Computed values

AlNi (space group #221), Pt diffusion via vacancies, at an Al lattice site with a paired Al vacancy, rich limits bounded by the pure elements or by spontaneously forming vacancies, no competing compounds included by RPBE on r2SCAN geometries (remark: the same calculation in r2SCAN missed its lab check; an upper bound; diffusion in real samples may be far faster) → activation energy of diffusion with equilibrium vacancies (Ni-rich) 2.49 eV, activation energy of diffusion with equilibrium vacancies (Al-rich) 3.53 eV
Mo (space group #229), Ti diffusion via vacancies, occupying the Mo lattice site, associated with a missing Mo atom by PBEsol on r2SCAN geometries (remark: the same calculation in r2SCAN missed its lab check on differences between solutes) → activation energy of diffusion with equilibrium vacancies 4.38 eV, activation energy of diffusion at a fixed vacancy concentration 1.40 eV